compound, space group, system, method, remark, result
InAlPSb, R3m, -, DFT (LDA), -, formation enthalpy -0.17 eV/atom
Ca2FeO2F2, #139, -, DFT (r2SCAN), -, computed bandgap energy 0.00 eV
InAlO3, #36, -, r2SCAN+D3(BJ), -, theoretical density 5.217 g/cm3; mean NN distance 1.841 angstrom; unit-cell parameter a 3.204 angstrom; lattice parameter b 14.84 angstrom; lattice parameter c 5.082 angstrom; average O-site bond length (first coordination sphere) 1.787 angstrom
VTaCSe2, P3m1, -0.75% biaxial strain in the (11-20) plane, OFR2, -, computed bandgap energy 0.00 eV
SrMgAl4, #191, uniaxially strained by +2% along [11-20], rVV10, -, "near-Fermi-level density of states (DOS, window half-width ≈ 0.2 eV) 0.521 states/eV per atom"
PtSe, #160, -, DFT (r2SCAN), without LO-TO splitting, ω_max(Γ) 236 cm-1
BeZn2O3, Imm2, -, MACE-MPA-0+D3(BJ) (machine-learned potential), -, formation enthalpy -1.96 eV/atom
NbW, #221, -, PET-OMat-S (machine-learned potential), -, formation enthalpy -0.01 eV/atom